Simulation summary

## CsRbCd8P4Bi2 in C2/m
DFT (PBEsol) results
mean distance from Rb to its 12 nearest neighbours: 3.705 Å
mean distance from Cs to its 12 nearest neighbours: 3.725 Å